DFT results

When monoclinic RaSb2O6 in No. 12 is calculated with DFT-PBEsol (remark: doubtful: the cell isn't fully relaxed), the harmonic mean of the directional hole effective masses is 1.992 m_e.
When Sr3CaPd4Cu2Ge6 in Cm is calculated with DFT (r2SCAN), the E_form is -0.64 eV atom⁻¹.
When a substitutional niobium impurity at the zirconium site (NbZr) (3-fold site) in hexagonal Zr3GeN2 in No. 194 (1/18 substitution) is calculated with DFT (r2SCAN), the length of lattice vector a is 3.227 Å, the lattice parameter c is 19.16 Å, the mean dopant–neighbour distance over the 3 closest atoms is 2.265 Å and the per-atom volume change ΔV/V0 is -0.732 %.
When hexagonal Hf2GaN(10-10) surface in No. 194 (t_film = 11.0 Å) is calculated with rev-vdW-DF2, the work function is 4.05 eV.
When a substitutional gallium impurity at the platinum site (GaPt) in L12 PtNi3 (1/8 substitution) is calculated with DFT-PBEsol, the D(E) averaged from about 0.4 eV below to about 0.4 eV above EF is 1.470 states/eV per atom, the spin polarization near the Fermi level is -49.22 %, the net spin magnetic moment per cell is 16.93 μB and the largest on-site spin moment is 0.654 μB.
When tetragonal LaIr2Ga2(1 0 0) surface in No. 129 (t_film = 8.5 Å) is calculated with BLYP, the D(E) averaged from about 0.2 eV below to about 0.2 eV above EF is 0.505 states/eV per atom.
When Ge substituting for Ga (8-fold site) in La2YPt4Ga3 in C222 (1 in 9) is calculated with DFT-PBEsol, the length of lattice vector a is 5.955 Å, the unit-cell parameter b is 6.058 Å, the lattice parameter c is 11.27 Å, the mean dopant–neighbour distance over the 8 closest atoms is 2.892 Å and the per-atom volume change ΔV/V0 is -0.079 %.
Experiment gives CdGeAs2 (I-42d) a band gap of 0.53 eV (chalcopyrite, 298 K). When chalcopyrite CdGeAs2 in I-42d is calculated with HISS, the calculated largest gap near EF is 0.907 eV and the calculated energy of the lowest unoccupied state relative to the highest occupied state is 0.907 eV.
When the (100) surface of Sc2MnGe2 in P4/mbm (13.0 Å film) is calculated with DFT-PBEsol (remark: not the ground state), the calculated band gap is 0.00 eV.
When a neutral germanium-on-iodine antisite defect (GeI) (site 1 of 2) in monoclinic Sr4GeTeI2 in No. 10 (32-atom host supercell) is calculated with TPSSh (remark: doubtful: the moment doesn't fit the electron count, so bands are partly filled on this k-mesh), the calculated largest gap near EF is 0.315 eV, the calculated energy of the lowest unoccupied state relative to the highest occupied state is 0.000 eV, the net spin magnetic moment per cell is 2 μB and the largest on-site spin moment is 0.340 μB.
When a substitutional silicon impurity at the phosphorus site (SiP) in monoclinic Zn2Sn2PAs3 in No. 5 (1/4 substitution) is calculated with DFT (LDA), the substitution energy is 1.23 eV.
We ran DFT-PBEsol on hexagonal La2CuZnSi2(11-20) surface in No. 187 (t_film = 6.2 Å) and found that its work function is 3.68 eV.